Compound; System; Theory; Remark; Result
O interstitial in amorphous Ga-Zn-O (Ga:Zn = 5:1); at a site where it rests at charge 0 as a peroxide ion, with O bonded to Zn at 2.05 Å, Ga at 2.11 Å, Ga at 2.34 Å, and O bonded to Ga at 1.83 Å, Fermi level at the conduction band minimum, against ½O2; HISS; "a learned potential made the glass; not checked against measurements, and a related check on crystals missed; one site in one model"; "E_form, charge state 0 1.18 eV; E_form, charge state -2 -2.88 eV"
MoF2 on I-precovered Mo(110) (6.2 I/nm²); slab cell with a surface area of 1.12 nm²; rev-vdW-DF2; this method missed its lab check on clean surfaces; "formation energy (reference species: Mo(s), HF(g), H2(g)) -0.63 eV; change in adsorbate binding energy from the clean surface (positive = weakened, negative = strengthened) 1.30 eV"
CH2CHCH2/Ru(0001) adsorption system; -; r²SCAN+rVV10//rev-vdW-DF2; the same calculation in rev-vdW-DF2 missed its lab check; reaction energy of formation from gaseous CH4 and gaseous H2 1.69 eV
interstitial O in amorphous InGaZnO4 of low density (5.24 g/cm³); at a site where it rests at charge 0 as a peroxide ion, with O bonded to Ga at 1.93 Å, In at 2.14 Å, and O bonded to In at 2.24 Å, Zn at 2.31 Å, In at 2.31 Å, Fermi level at the conduction band minimum, against ½O2; r2SCAN; "a learned potential made the glass; not checked against measurements, and a related check on crystals missed; one site in one model"; "E_form, charge state 0 0.89 eV; E_form, charge state -2 -0.38 eV"
BC/Rh(111) adsorption system; -; rev-vdW-DF2; this method missed its lab check; energy of formation from BH3(g), CH4(g) and H2(g) 0.39 eV
SiH(CH3)2/Ir(111) adsorption system; -; r²SCAN+rVV10//rev-vdW-DF2; "the same calculation in rev-vdW-DF2 missed its lab check; some starts fell apart, so it may be short-lived"; energy of formation from CH4(g), SiH4(g) and H2(g) -1.03 eV
interstitial Si near the interface of SiO2 on Si3N4; 6.6 Å into the amorphous Si3N4 from interface 2, bonded to 4 N at charge +4, bonded to 1 H + 2 N + 1 Si at charge -2, Fermi level at the VBM of amorphous Si3N4, against Si; HISS; "one site in one model; includes a wider rearrangement of the stack; the defect moves or rebonds away from this site; not converged with the cell's size; not checked against measurements"; "E_form(q = +4) -7.26 eV; E_form(q = -2) 7.83 eV"
adsorbed MoF on tetragonal MoSi2(112) (Si termination, 12.1 F/nm² preadsorbed); slab cell with a surface area of 1.24 nm²; optB88-vdW//rev-vdW-DF2; "the same calculation in rev-vdW-DF2 missed its lab check on clean surfaces; the surface itself rearranges; may include a further rebuilding of the surface"; formation energy (reference species: Mo(s), HF(g), H2(g)) -0.37 eV
SiH2N(CH3)2 adsorbed on Si-terminated C54-TiSi2(111); -; rev-vdW-DF2; this method missed its lab check; ΔE_f [CH4(g)/NH3(g)/SiH4(g)/H2(g) reference] 0.35 eV
Ta(HF)NF adsorbed on the nitrogen-terminated (10-11) face of epsilon-phase TaN; -; optB88-vdW//rev-vdW-DF2; the same calculation in rev-vdW-DF2 missed its lab check; formation energy w.r.t. Ta(s) + HF(g) + NH3(g) + H2(g) -3.92 eV
CH2C(O)CHCCH on the Sc/Si-terminated ScSi(010) surface (c < a < b setting); -; optB88-vdW//rev-vdW-DF2; the same calculation in rev-vdW-DF2 missed its lab check; energy of formation from CH4(g), H2O(g) and H2(g) 4.22 eV
MoO2(NH3)Br adsorbed on the Mo/N-terminated (001) surface of β-Mo2N; -; rev-vdW-DF2; this method missed its lab check; formation energy referenced to solid Mo and gas-phase HBr, NH3, H2O and H2 -4.96 eV
NHN/TiN(100) with mixed N/Ti termination; -; r²SCAN+rVV10//rev-vdW-DF2; the same calculation in rev-vdW-DF2 missed its lab check; reaction energy of formation from gaseous NH3 and gaseous H2 2.01 eV
Pt(MeCp)(CH3)2 adsorbed on Pt(111); -; RPBE//rev-vdW-DF2; the same calculation in rev-vdW-DF2 missed its lab check; formation energy (reference species: Pt(s), CH4(g), H2(g)) 9.07 eV
CH3C adsorbed on Si-terminated ZrSi2(021) (axes c < a < b); -; optB88-vdW//rev-vdW-DF2; the same calculation in rev-vdW-DF2 missed its lab check; reaction energy of formation from gaseous CH4 and gaseous H2 1.47 eV
CHCHCHCHC/NiAl(110) with mixed Al/Ni termination; -; RPBE//rev-vdW-DF2; the same calculation in rev-vdW-DF2 missed its lab check; reaction energy of formation from gaseous CH4 and gaseous H2 7.81 eV